When cubic BAs is calculated with GGA-PBEsol, the isotropic on-site force constant of B is 16.6 eV/Å².

We ran GGA-PBEsol on substitutional B on the Ga site in 3C-GaP (neutral charge state) and found that its isotropic on-site force constant of B is 11.1 eV/Å².

We ran GGA-PBEsol on substitutional B on the Ga site in ZnInGaO₄ (space group R3m) (ordered approximant, charge state q = +2, with B off-centering) and found that its on-site force constant of B along the softest direction is 20.6 eV/Å², its middle eigenvalue of the on-site force-constant matrix of B is 25.6 eV/Å² and its on-site force constant of B along the stiffest direction is 29.3 eV/Å².

When substitutional B on the Ga site in corundum-type Ga₂O₃ (uncharged defect, boron relaxed away from the ideal site) is calculated with HSE, the on-site force constant of B along the softest direction is 15.5 eV/Å², the middle eigenvalue of the on-site force-constant matrix of B is 41.9 eV/Å² and the on-site force constant of B along the stiffest direction is 41.9 eV/Å².

We ran GGA-PBEsol on a B interstitial defect in 3C-SiC (net charge +3 e) and found that its isotropic on-site force constant of B is 11.6 eV/Å².

When substitutional B on the In site in zinc-blende InP (space group F4̄3m) (neutral charge state) is calculated with HSE, the isotropic on-site force constant of B is 9.7 eV/Å².